Simulation summary

r²SCAN predicts that C1 O8 Si2 Sn1 (Cmmm) has a CBM effective mass of 0.38 m_0.

GGA-PBEsol predicts that C4 Si1 Sn3 (P-43m) has a CBM effective mass of 0.46 m_0.

GLLB-SC gives Pb1 Se2 Zn1 (P3m1) a CBM effective mass of 0.39 m_0.

LDA gives Ga1 In3 P4 (Cm) (ε_biax = +0.75% in the (001) plane) (remark: doubtful: the gap is so narrow that the bands may be inverted) a CBM effective mass of 0.03 m_0.

PBEsol+D3(BJ) predicts that alpha-NaOH (Cmcm) (ε_biax = +3% in the (001) plane) has a CBM effective mass of 0.48 m_0.

GGA-PBEsol gives Te8O (C2) a CBM effective mass of 0.17 m_0.

revTPSS gives N2 Nb1 Ta1 (C2) (uniaxial [100] strain of -3.6%) (remark: doubtful) a CBM effective mass of 0.47 m_0.

r²SCAN predicts that Ge1 N8 Si5 (Cc) ([001]–[010] shear strain: +6.75%) has a CBM effective mass of 0.49 m_0.

optB86b-vdW predicts that Ba2 I2 Se1 (Ibam) (remark: doubtful) has a CBM effective mass of 0.62 m_0.

In experiments on unstrained SiC (15R, R3m), the electron mass is 1 m_e. BLYP predicts that 15R-SiC (ε_biax = -1.5% in the (0001) plane) has a CBM effective mass of 0.38 m_0.

GGA-PBEsol predicts that O6 Pb2 Ti1 Zr1 (I4mm) (remark: doubtful) has a CBM effective mass of 0.82 m_0.

r²SCAN+rVV10 predicts that Hf1 O8 Si1 Zr2 (Pmm2) has a CBM effective mass of 0.43 m_0.